| Compound | Space group | Theory | Computed direct bandgap E_g,dir (G0W0 with SOC) [eV] | Computed G₀W₀+SOC gap difference E_g(direct) − E_g(fundamental) [eV] |
|---|---|---|---|---|
| Bi2O3 | P-421c | G₀W₀@r2SCAN (with r2SCAN's spin-orbit coupling added) | 2.76 | 0.00 |
| NbBiO4 | No. 13 | G₀W₀@r2SCAN (with r2SCAN's spin-orbit coupling added) | 3.34 | 0.00 |
| double perovskite NbScSr2O6 | No. 14 | G₀W₀@r2SCAN (with r2SCAN's spin-orbit coupling added) | 5.12 | 0.02 |
| BiCs3O | No. 8 | G₀W₀@r2SCAN (with r2SCAN's spin-orbit coupling added) | 1.47 | 0.06 |
| AlInN2 | No. 26 | G₀W₀@r2SCAN (with r2SCAN's spin-orbit coupling added) | 2.84 | 0.00 |
| PbCl4 | No. 15 | G₀W₀@r2SCAN (with r2SCAN's spin-orbit coupling added) | 4.01 | 0.00 |
| TlBi15O8F32 | P1 | G₀W₀@r2SCAN (with r2SCAN's spin-orbit coupling added) | 4.76 | 0.00 |
| BeKAs | No. 194 | G₀W₀@r2SCAN (with r2SCAN's spin-orbit coupling added) | 2.18 | 0.00 |
| Be7HgTe8 | No. 160 | G₀W₀@r2SCAN (with r2SCAN's spin-orbit coupling added) | 1.77 | 0.42 |
| BeTe | No. 216 | G₀W₀@r2SCAN (with r2SCAN's spin-orbit coupling added) | 4.75 | 1.79 |
| CsAg2VSe3S | Ama2 | G₀W₀@r2SCAN (with r2SCAN's spin-orbit coupling added) | 2.03 | 0.11 |
| Al2MgTe2S2 | No. 166 | G₀W₀@r2SCAN (with r2SCAN's spin-orbit coupling added) | 4.20 | 0.72 |
| Be8Zn2Se7S3 | No. 3 | G₀W₀@r2SCAN (with r2SCAN's spin-orbit coupling added) | 4.24 | 0.15 |
| PdSiSe3 | No. 58 | G₀W₀@r2SCAN (with r2SCAN's spin-orbit coupling added) | 1.49 | 0.05 |
| BiSbSiO6 | P312 | G₀W₀@r2SCAN (with r2SCAN's spin-orbit coupling added) | 4.37 | 0.22 |
| GaAl2Se3 | C2/m | G₀W₀@r2SCAN (with r2SCAN's spin-orbit coupling added) | 3.14 | 0.12 |
| Ba2CaMoO6 | I4/m | G₀W₀@r2SCAN (with r2SCAN's spin-orbit coupling added) | 3.95 | 0.02 |
| Ga2ZnSe2S2 | No. 111 | G₀W₀@r2SCAN (with r2SCAN's spin-orbit coupling added) | 2.84 | 0.00 |
| AlGaZn2As2S2 | No. 6 | G₀W₀@r2SCAN (with r2SCAN's spin-orbit coupling added) | 2.51 | 0.03 |
| LaY2O4HSe | No. 166 | G₀W₀@r2SCAN (with r2SCAN's spin-orbit coupling added) | 4.14 | 0.00 |
| NbSb3O8 | Pc | G₀W₀@r2SCAN (with r2SCAN's spin-orbit coupling added) | 3.91 | 0.27 |
| Bi2BaSe4 | No. 166 | G₀W₀@r2SCAN (with r2SCAN's spin-orbit coupling added) | 0.64 | 0.00 |
| Cd4Se3S5 | R3 | G₀W₀@r2SCAN (with r2SCAN's spin-orbit coupling added) | 2.33 | 0.28 |
| Na3OI | Pm-3m | G₀W₀@r2SCAN (with r2SCAN's spin-orbit coupling added) | 4.26 | 0.00 |
| Sb2O3 | Pccn | G₀W₀@r2SCAN (with r2SCAN's spin-orbit coupling added) | 3.49 | 0.00 |
| Cd2ZnTe3 | Cc | G₀W₀@r2SCAN (with r2SCAN's spin-orbit coupling added) | 1.74 | 0.00 |
| Cd3SiAs2S2 | No. 115 | G₀W₀@r2SCAN (with r2SCAN's spin-orbit coupling added) | 0.53 | 0.00 |
| Al4Cd2S7 | No. 35 | G₀W₀@r2SCAN (with r2SCAN's spin-orbit coupling added) | 3.22 | 0.00 |
| In4CsAs3Se2 | No. 131 | G₀W₀@r2SCAN (with r2SCAN's spin-orbit coupling added) | 1.03 | 0.00 |
| Sn2Cd3TeI4Br4 | No. 164 | G₀W₀@r2SCAN (with r2SCAN's spin-orbit coupling added) | 2.11 | 0.02 |
| tetragonal scheelite VBiO4 | No. 88 | G₀W₀@r2SCAN (with r2SCAN's spin-orbit coupling added) | 3.42 | 0.07 |
| Bi3SbS6 | No. 11 | G₀W₀@r2SCAN (with r2SCAN's spin-orbit coupling added) | 1.37 | 0.21 |